| Crystal | Space group | System | Functional | Cleavage energy [J m-2] |
|---|---|---|---|---|
| Ga₂SeS | R3m | 2D slab, thickness 1 layer | LDA | 0.16 |
| SnSb₂Se₂Te₂ | R3m | 2D slab, thickness 1 layer | PET-OMat-S+D3(BJ) (machine-learned potential) | 0.47 |
| 1T-titanium(IV) selenide | - | 2D slab, thickness of 2 layers | PBE+D2 | 0.33 |
| PtSeTe | P3m1 | 2D slab, thickness 1 layer | PBE+D3(BJ) | 0.82 |
| 1T-tantalum(IV) selenide | - | 2D slab, thickness of 2 layers | PBE+D3(BJ) | 0.64 |
| BN | P-6m2 | sheet, 3 layers | rVV10 | 0.46 |
| epsilon-GaTe | P-6m2 | sheet, 3 layers | PET-OMat-S+D3(BJ) (machine-learned potential) | 0.32 |
| InS (indium(II) sulfide) | P6₃/mmc | 2D slab, thickness of 4 layers | PBE+D3(BJ) | 0.30 |
| TiZrSe₄ | P2/m | 2D slab, thickness of 2 layers | LDA | 0.28 |
| ZnSn₅O₆ | Pmm2 | 2D slab, thickness 1 layer | PBE+D3(BJ) | 0.44 |
| Mo₂S₃Se | Pm | 2D slab, thickness 1 layer | LDA | 0.34 |
| MoWS₄ | Pmma | 2D slab, thickness 1 layer | PBE+D3(BJ) | 0.54 |